formula; space group; system; method; remark; result
Y6Co2Zn; Immm; -; HSE12s; -; density of states N(E) averaged over approximately E_F ± 0.4 eV 0.798 states/eV per atom
WRh3; P63/mmc; -; HSE06; -; density of states N(E) averaged over approximately E_F ± 0.4 eV 0.539 states/eV per atom
ordered MgIn0.5Ga0.5; P4/mmm, no. 123; zinc substituting for indium (Zn_In), doped with 25% zinc; r2SCAN; -; density of states N(E) averaged over approximately E_F ± 0.4 eV 0.315 states/eV per atom
Hf2VTe6 (hafnium vanadium telluride); C2/m, no. 12; -; HSE06+D3(BJ); -; "density of states N(E) averaged over approximately E_F ± 0.4 eV 0.223 states/eV per atom; spin polarization around the Fermi energy 13.83 %; largest on-site spin moment 2.045 Bohr magnetons"
spinel VMg2O4; -; sodium substituting for magnesium (Na_Mg), 1 of 8 replaced; PBEsol+SOC; -; "density of states N(E) averaged over approximately E_F ± 0.4 eV 0.362 states/eV per atom; cell spin magnetic moment 3.001 Bohr magnetons; largest on-site spin moment 0.878 Bohr magnetons; highest atom-resolved orbital moment m_L in absolute value 0.020 Bohr magnetons"
Hf5W intermetallic; Cmmm, no. 65; -; WC; -; density of states N(E) averaged over approximately E_F ± 0.4 eV 1.132 states/eV per atom
Ir2WMoZr2Hf2; P-4m2, no. 115; -; PBEsol; -; "density of states N(E) averaged over approximately E_F ± 0.4 eV 0.774 states/eV per atom; HfZrMoIr–HfZrWIr mixing energy (F-43m endmembers as reference) 0.378 meV per atom"
Au3Cu13 intermetallic; Amm2, no. 38; neutral interstitial boron atom (B_i), 32 atoms/cell; TM; -; density of states N(E) averaged over approximately E_F ± 0.4 eV 0.299 states/eV per atom
TiTa2VSi8 (titanium tantalum vanadium silicide); C2, no. 5; neutral antisite titanium on the silicon sublattice (Ti_Si) (next to 2 Si, 4 Ta and 2 V), 36 atoms/cell; PBEsol; -; density of states N(E) averaged over approximately E_F ± 0.4 eV 0.471 states/eV per atom
D022 Al3V; -; gold substituting for vanadium (Au_V), doped with 11.1% gold; r2SCAN; -; density of states N(E) averaged over approximately E_F ± 0.4 eV 0.273 states/eV per atom
Ti2NbSi3C6; P3m1, no. 156; scandium substituting for titanium (Sc_Ti) (site 1 of 2), 1 of 6 replaced; r2SCAN; -; density of states N(E) averaged over approximately E_F ± 0.4 eV 0.178 states/eV per atom
Sc2FeAl4Si2 (scandium iron aluminum silicide); I4/mmm, no. 139; neutral aluminum vacancy defect (Vac_Al), 36 atoms/cell; PBEsol; doubtful: it relaxed to a cell whose proportions differ from the given one's by over 8%; density of states N(E) averaged over approximately E_F ± 0.4 eV 0.453 states/eV per atom